monolayer GeSe (SnS type) (ε_biaxial = -2%, nonpolar geometry using the polar state's lattice vectors) was studied in r²SCAN+rVV10 (remark: not checked against measurements; the gap closes away from the polar form, so it's sensitive to the k-mesh), where its relative energy (polar phase set to zero) equals 450.55 meV per 4-atom cell.
monolayer SnSe (SnS type) (in a form with the cell's two metals shifted opposite ways, on the polar form's lattice) was studied in r²SCAN+rVV10 (remark: not checked against measurements), where its relative energy (polar phase set to zero) equals 62.70 meV per 4-atom cell.
SnS-type monolayer SnS (at -2% strain along the armchair axis with the other axis held, in a form with no polar shift, on the polar form's lattice) was studied in r²SCAN+rVV10 (remark: not checked against measurements), where its relative energy (polar phase set to zero) equals 79.90 meV per 4-atom cell.
an SnS-type monolayer of GeS (at +1% biaxial strain, in a form with no polar shift, on the polar form's lattice) was studied in r²SCAN+rVV10 (remark: not checked against measurements), where its relative energy (polar phase set to zero) equals 914.90 meV per 4-atom cell.
an SnS-type monolayer of SnTe (in a form with the polar displacement turned along the zigzag axis, on the polar form's lattice) was studied in r²SCAN (remark: not checked against measurements), where its relative energy (polar phase set to zero) equals 30.26 meV per 4-atom cell.